First-principles data

Compound; Case; Functional; Remark; Result
otherwise H-covered Si(110); "reaction GeCl2(g) → GeCl2* (addition to dangling bonds; the Ge atom bridges the two sites) at two bonded surface atoms (bare Si and bare Si), 1.25 nm² cell"; transition-state theory on r²SCAN+rVV10; "this method missed its lab check on barriers; a barrierless path may exist; a lower path may exist"; "log10 of the rate constant of crossing the barrier in s⁻¹ (from the adsorbed state, 400 °C) 11.5; log10 of the rate constant of crossing the barrier in s⁻¹ (from the adsorbed state, 600 °C) 11.7; log10 of the rate constant of crossing the barrier in s⁻¹ (from the adsorbed state, 800 °C) 11.9; log10 of the rate constant of crossing the barrier in s⁻¹ (from the adsorbed state, 1000 °C) 12.0"
hydroxylated α-cristobalite SiO2(101) with 4.9 single silanols per nm²; "reaction O-H* + Si2Cl6 → O-Si(SiCl3)Cl2* + HCl (first ligand exchange; SiCl3 = trichlorosilyl), lateral cell area of 1.63 nm²"; transition-state theory on ωB97M-V//r²SCAN+rVV10 with a CCSD(T) cluster correction; r2SCAN+rVV10 missed its lab check on barriers; "log10 of the rate constant of crossing the barrier in s⁻¹ (from the adsorbed state, 300 °C) 4.5; log10 of the rate constant of crossing the barrier in s⁻¹ (from the adsorbed state, 400 °C) 5.6"
otherwise H-covered Si(001)-2×1; reaction I* + H* → HI(g) (recombinative desorption) at the two atoms of one dimer (Ge-I and Ge-H), 2.36 nm² cell; transition-state theory on rev-vdW-DF2//r²SCAN+rVV10; "r2SCAN+rVV10 missed its lab check on barriers; a lower path may exist; a spin crossing wasn't calculated"; "log10 of the rate constant of crossing the barrier in s⁻¹ (400 °C) -1.9; log10 of the rate constant of crossing the barrier in s⁻¹ (600 °C) 1.8; log10 of the rate constant of crossing the barrier in s⁻¹ (800 °C) 4.1; log10 of the rate constant of crossing the barrier in s⁻¹ (1000 °C) 5.7"